Formula, Space group, Case, Method, Remark, Bulk modulus B_0 [GPa]
WCo₂, C2/m, cell parameters taken from TaCo₂, PET-OMat-S (machine-learned potential), -, 209
RbKNaBi, P6₃mc, -, DFT-PBEsol, -, 13
Sr₂PdPt₅Al₄, Cmmm, -, PET-OMat-S (machine-learned potential), -, 114
CsRbBr₂I₄, R-3m, -, DFT (LDA), -, 20
In₂Al₃P₅, R3m, -, PET-OMat-S (machine-learned potential), -, 72
Sr₄Se₃, R-3m, -, PET-OMat-S (machine-learned potential), -, 26
Y₃Au₂Cd₃, P-62m, -, PET-OMat-S (machine-learned potential), -, 64
WCo₂Al₃, P4/mmm, -, DFT-r2SCAN, -, 193
TaFeRh₆, P4/mmm, -, SevenNet-l3i5 (machine-learned potential), -, 231
PtIr2Ge4, R-3m, -, MACE-MPA-0 (machine-learned potential), -, 152
NbAgSi2, P4/nmm, -, DFT-HSE06, -, 158
YCoOsGe₂, I-4m2, -, MACE-MPA-0 (machine-learned potential), -, 129
Y₂CrAlO₆, P4/mmm, -, DFT-PBEsol, not the ground state, 213
TaB₁₂, Fm-3m, -, BEEF-vdW, -, 244
Ag₅Cu, P4/mmm, -, DFT-PBEsol, -, 124
NbFe₃, Pm-3m, cell parameters taken from VFe₃, DFT-PBEsol, -, 373